[transition-state theory on rev-vdW-DF2//r2SCAN+rVV10] bare Cu(111) surface, reaction Hf(NEtMe)4 → C12H31HfN4* + H* (by C-H scission; Hf(NEtMe)4 = tetrakis(ethylmethylamido)hafnium) at a full inhibitor layer of acetic acid (bound by AcOH → C2H3O2* + ½ H2; 6.7 per nm²), 1.48 nm² supercell, gas pressure 10 Pa (remark: not checked against measurements; the inhibitors move aside, over an unknown barrier; with estimated vibrations): activation energy of the reaction from the adsorbed state, from the local Arrhenius slope at 250 °C = 2.51 eV, log10(k/s⁻¹) from the adsorbed state at 250 °C = -11.8, log10 γ (γ = reaction probability per collision) at 250 °C = -28.5
[transition-state theory on HSE06-D3(BJ)//r2SCAN+rVV10] amorphous Al2O3 with 7.2 OH per nm², reaction O-H* + MoO2Cl2 → O-MoO2Cl* + HCl at a full inhibitor layer of iodoethane (bound by EtI + H* → C2H5* + HI; 4.5 per nm²), less one molecule per cell,, 1.11 nm² cell, gas at 10 Pa (remark: not checked against measurements; one patch of a glass that a learned potential made; the slab has a lower form; with estimated vibrations): activation energy of the reaction from the adsorbed state, from the local Arrhenius slope at 400 °C = 0.78 eV, log10(k/s⁻¹) from the adsorbed state at 400 °C = 7.2, log10(k_−1/s⁻¹) for the reverse step at 400 °C = 9.1, log10 γ (γ = reaction probability per collision) at 400 °C = -1.7
[transition-state theory on rev-vdW-DF2//r2SCAN+rVV10] bare Ru(0001) surface, reaction Ru(tmm)(CO)3 → Ru(tmm)(CO)2* + CO* (Ru(tmm)(CO)3 = tricarbonyl(trimethylenemethane)ruthenium) at a full inhibitor layer of bis(dimethylamino)dimethylsilane (bound by SiMe2(NMe2)2 → SiC6H17N2* + ½ H2; 1.9 per nm²), less one molecule per cell,, 1.57 nm² supercell, gas pressure 10 Pa (remark: not checked against measurements; from a constrained structure, not a true saddle; with estimated vibrations): activation energy of the reaction from the adsorbed state, from the local Arrhenius slope at 250 °C = 0.09 eV, log10(k/s⁻¹) from the adsorbed state at 250 °C = 12.2, log10(k_−1/s⁻¹) for the reverse step at 250 °C = 10.7, log10(forward TOF / s⁻¹) at 250 °C, without the back reaction = 4.2
[transition-state theory on optB88-vdW//r2SCAN+rVV10] bare Mo(110) surface, reaction Hf(NMe2)4 → C8H23HfN4* + H* (by C-H scission; Hf(NMe2)4 = tetrakis(dimethylamido)hafnium) at a full inhibitor layer of acetylacetone (enol) (bound by Hacac → C5H7O2* + ½ H2; 3.3 per nm²), less one molecule per cell,, 1.54 nm² supercell, gas pressure 10 Pa (remark: not checked against measurements; from a constrained structure, not a true saddle; with estimated vibrations): activation energy of the reaction from the adsorbed state, from the local Arrhenius slope at 250 °C = 0.75 eV, log10(k/s⁻¹) from the adsorbed state at 250 °C = 1.9, log10(k_−1/s⁻¹) for the reverse step at 250 °C = 6.1, log10 γ (γ = reaction probability per collision) at 250 °C = -8.8